{"compound": "Zn2PI", "space_group": "R3m", "system": "sheet, 4 layers", "method": "r²SCAN+D3(BJ)", "remark": "doubtful", "electron affinity [eV]": 2.65}